formula  space group  system  theory  remark  result  measured
Zn2NpSi2  I4/mmm  -  DFT (PBE)  -  net magnetic moment μ 0.00 μ_B/atom  -
PaAsTe  P4/nmm  -  r2SCAN+rVV10  the magnetic order is undecided  net magnetic moment μ 0.00 μ_B/atom  -
α-FeNaO2  -  -  PBE0  -  PBE0 band gap 3.66 eV  -
LaK6Sb3  C2/m  -  r2SCAN+rVV10  -  calculated electronic band gap 1.28 eV  -
Ti4CN3  I4/mmm  -  DFT (r2SCAN)  -  net magnetic moment μ 0.00 μ_B/atom  -
PdCeGe2  Cmcm  -  DFT (r2SCAN)  -  atomic volume 20.7 Å3/atom  -
PaI3  P6_3/mmc  -  r2SCAN+rVV10  -  density ρ 5.23 g/cm3; energy above the lowest-energy combination of other phases 81 meV per atom; atomization energy per atom 3.84 eV/atom  PaI3 (Cmcm): density = 6.69 g/cm³ (298 K)
Co2SrAsN  Cmcm  double counting: fixed, kelvin: 600  PBEsol+DMFT at 600 K with a fixed double counting, paramagnetic  -  DMFT gap in the paramagnetic phase 0.0 eV; ratio of the DMFT effective mass to the band mass 1.6; Sommerfeld constant per formula unit calculated within DMFT 20.4 mJ/(mol K²); maximum persistent local magnetic moment along one axis in the paramagnetic state (DMFT) 0.4 μB; maximum instantaneous local moment along a single axis (DMFT) 1.56 μB  -
Co2LiSe2  P-3m1  -  DFT (r2SCAN)  -  density ρ 5.33 g/cm3; energy above the lowest-energy combination of other phases 138 meV per atom; atomization energy per atom 3.69 eV/atom; N(EF) 0.26 per eV per atom  -
RuFe  Pm-3m  -  DFT (r2SCAN)  -  highest magnetic moment on any atom 3.16 μB; μ_0M_s 0.00 T; magnitude of the spin polarisation P at the Fermi energy 0.0 %; lowest energy among non-FM spin configurations, referenced to FM -44.2 meV per magnetic atom  -
MnIn4Cr3O14  R-3  -  r2SCAN+U  -  net magnetic moment μ 0.41 μ_B/atom  -
TcSr2CsO6  I-4  -  DFT (r2SCAN)  -  calculated electronic band gap 1.41 eV  -
Li2KSb  R-3m  -  r2SCANh  -  heat of formation -0.71 eV/atom  -
CoTiO3  R-3  -  DFT (PBE)  -  heat of formation -2.08 eV/atom  formation enthalpy = -1207.5 kJ/mol (trigonal, 298 K)
AgSrAs  P6_3/mmc  -  DD-RSH-CAM with spin-orbit coupling  -  calculated electronic band gap 0.34 eV  -
fergusonite NbLuO4  C2/c  -  DFT (r2SCAN)  -  net magnetic moment μ 0.00 μ_B/atom  -
Mo7Rb3S14F3  R3  no spin  r2SCAN+rVV10  -  atomic volume 21.2 Å3/atom  -
NaKSe  Pnma  -  r2SCAN+rVV10  -  calculated electronic band gap 2.75 eV  -
V4K2O11  C2  -  DFT (r2SCAN)  -  net magnetic moment μ 0.00 μ_B/atom  -
hexagonal ReB2  P63/mmc  (10-10) surface  DFT (PBE)  -  E_vac − EF 4.79 eV  -
Bi2K3Br9  P321  -  hybrid DFT (HSE06)  -  calculated electronic band gap 3.44 eV  -
SrSbAs  Cmcm  -  r2SCAN+rVV10  -  heat of formation -0.88 eV/atom  -
TaCu2NaS4  Ama2  -  DFT (PBE)  -  heat of formation -0.79 eV/atom  -
HgBiO2I  C2/c  -  r2SCAN+rVV10  -  density ρ 8.36 g/cm3; energy above the lowest-energy combination of other phases 28 meV per atom; atomization energy per atom 2.93 eV/atom  -
TiHfBa2Se6  Cm  -  r2SCAN+rVV10  -  net magnetic moment μ 0.00 μ_B/atom  -
SnCuAc2O6  P2_1/c  -  r2SCAN+rVV10  -  atomic volume 13.4 Å3/atom  -
FeLi3N2  Ibam  -  DFT (r2SCAN)  -  atomic volume 9.2 Å3/atom  -
Fe2Rb3O5  Cm  -  r2SCAN+U  -  heat of formation -1.56 eV/atom  -
ZnRh3Sr2P4  C222  -  DFT (r2SCAN)  -  net magnetic moment μ 0.00 μ_B/atom  -
SnZnN2  Pmc2_1  -  hybrid DFT (HSE06)  -  calculated electronic band gap 1.29 eV  -
LuTiO3  Pnma  transition: Curie  r2SCAN fit to orders, mean field  -  Curie temperature TC in the mean-field approximation (energy-mapping method) 202 K  -
Na2O2  P-62m  -  DFT (r2SCAN)  -  density ρ 2.69 g/cm3; energy above the lowest-energy combination of other phases -88 meV per atom  density = 2.6 g/cm³ (hexagonal)